Computed values

compound	symmetry	system	theory	remark	result
the aqueous cleavage of the Si-Cl bond of Si(SiH3)3-Cl (a cluster model of silicon after a halogen's etch) by acid hydrolysis with H3O⁺	-	6 further explicit waters, etchant at 1 mol/L, direct path with no adduct	ωB97M-V/C-PCM//B3LYP-D4	this method missed its lab check; probably too high, as the hydronium must stay beside the bond	Gibbs energy barrier at 25 °C (largest rise from the reactants or any minimum reached first) 60.5 kJ/mol; log10 of the Eyring rate per bond in s⁻¹ (25 °C, 1 mol/L of etchant) 2.2
intermediate of the gas-phase ligand exchange Zr(N(CH3)2)4 + BH3 → ZrH(N(CH3)2)3 + BH2N(CH3)2	-	spin multiplicity 1, containing both the breaking and the forming bonds	ωB97M-V//ωB97X-D3(BJ)	not checked against measurements	enthalpy at 298 K relative to the separated reactants -214.9 kJ/mol
bixbyite In<sub>2</sub>O<sub>3</sub>	Ia-3, cubic	substitutional N impurity at the O site complexed with a substitutional Sn impurity at the In site, charge +1, spin 1/2, on the In site with 6 O at a mean 2.18 Å, about C1 symmetry, nucleus: O with 1 Sn at 2.11 Å and 3 In at 2.21 to 2.29 Å, 2.82 Å from the atom with the most spin	DFT-HSE06	-	principal ¹⁷O hyperfine value (smallest in size) -1.16 MHz; principal ¹⁷O hyperfine value (middle in size) -1.77 MHz; principal ¹⁷O hyperfine value (largest in size) -24.0 MHz; core-polarization part of the isotropic ¹⁷O hyperfine coupling 5.96 MHz
reaction Ti(CH3)2Cp2(g) + 3/2 SiH3Cl(g) → TiSi(s) + 16/7 CpH(g) + 1/2 SiHCl3(g) + 2 H2(g) + 4/7 CH4(g)	-	-	ωB97M(2) with measured sublimation enthalpies and rev-vdW-DF2's formation energy of the solid	the same calculation in ωB97M-V missed its lab check	reaction enthalpy at 298 K 0.38 eV
HCOOH* → CHOH* + O* on Cp-precovered Rh(211) (1.7 Cp/nm²)	-	surface cell area 1.78 nm²	harmonic transition-state theory on optB88-vdW//rev-vdW-DF2	the same calculation in rev-vdW-DF2 missed its lab check on clean surfaces' barriers; the barrier may be too high, as the path starts above the reactants' lowest state; the search may have missed a lower arrangement of the layer	log10 of the forward rate constant in s⁻¹ (200 °C) 0.0; log10 of the forward rate constant in s⁻¹ (300 °C) 2.1; log10 of the forward rate constant in s⁻¹ (400 °C) 3.6; log10 of the backward rate constant in s⁻¹ (300 °C, per site at unit coverages) 0.2
cluster of 4 Ni atoms on the clean (100) surface of distorted cubic TaN	-	lowest-energy isomer identified, without surface reaction	r2SCAN+rVV10	this method missed its lab check; a much lower form may have been missed; the slab's magnetism may be an artefact; the heaped form may be barely stable, or a saddle; a soft, vacancy-free slab, unlike the real crystal; the flat form isn't level	binding energy per atom against isolated adatoms (positive if bound) 0.49 eV; energy to detach one atom as an isolated adatom 0.64 eV
HfZrO<sub>4</sub>	Pc, monoclinic	native O interstitial, μ<sub>tot</sub>(q = +2) = 0 μB, μ<sub>tot</sub>(q = +1) = 1 μB, q = +2 in a metastable atomic configuration	DD-r2SCAN	one charge is never the lowest (negative U)	mass-weighted displacement ΔQ between the charge states (+2/+1) 5.45 amu^½ Å; largest displacement of an atom between the charge states (+2/+1) 0.67 Å
an O vacancy near the interface of SiO2 on the polar faces of GaN	-	1.1 Å into the amorphous SiO2 from interface 2, the N face, (000-1), of GaN against SiO2, total charge 0, reaction: Si-Si + H2O → Si-OH + H-Si	RPBE	one path at one site in one model; an end point may not be fully relaxed; the path dips below its end; not checked against measurements	reverse barrier 1.30 eV; reaction energy (final less initial state) 0.81 eV
gaseous TiCl3(Me-amd)	-	name: trichloro(N,N'-dimethylacetamidinato)titanium	G0W0@ωB97X-D3(BJ)//ωB97X-D3(BJ)	not checked against measurements	binding energy of occupied level 19 (counted from the highest, with levels of like energy grouped) 24.0 eV; binding energy of occupied level 20 (counted from the highest, with levels of like energy grouped) 24.0 eV; binding energy of occupied level 21 (counted from the highest, with levels of like energy grouped) 24.2 eV; binding energy of occupied level 22 (counted from the highest, with levels of like energy grouped) 24.3 eV; binding energy of occupied level 23 (counted from the highest, with levels of like energy grouped) 27.5 eV; binding energy of occupied level 24 (counted from the highest, with levels of like energy grouped) 30.3 eV
AlAs	F-43m, cubic	lattice Al atom given an initial recoil energy, 144-atom cell, T = 0 K, struck atom bound to 4 As atoms, initial momentum tilted about 3° from [111] and 3° from the direction of a bonding partner, As atom 2.5 Å forward along the recoil axis at a lateral offset of 0.1 Å	r2SCAN molecular dynamics	not checked against measurements; from the kinematics of one head-on collision with a free atom	minimum H ion energy to give the threshold recoil (for any lasting damage) 171 eV; minimum He ion energy to give the threshold recoil (for any lasting damage) 52.7 eV; minimum B ion energy to give the threshold recoil (for any lasting damage) 29.0 eV; minimum F ion energy to give the threshold recoil (for any lasting damage) 24.4 eV; minimum Ar ion energy to give the threshold recoil (for any lasting damage) 24.6 eV; minimum As ion energy to give the threshold recoil (for any lasting damage) 30.4 eV
the gas-phase silylation MoBr4 + Si2Cl6 → Mo(SiCl3)Br3 + SiBrCl3	-	-	ωB97X-D3(BJ)	-	reaction entropy at 298 K and 1 bar 8.3 J/(mol K); zero-point contribution to the reaction enthalpy 0.3 kJ/mol
OH on Se's site in free-standing monolayer GeSe (puckered)	-	-	dielectric-dependent range-separated hybrid r2SCAN	one charge is never the lowest in HSE06 (negative U); such values missed their lab check	transition level above valence band (+1/0) 1.17 eV; transition level below conduction band (+1/0) 1.49 eV; transition level relative to the vacuum level (+1/0) -4.35 eV; transition level above valence band (0/-1) 1.17 eV; transition level below conduction band (0/-1) 1.48 eV; transition level relative to the vacuum level (0/-1) -4.34 eV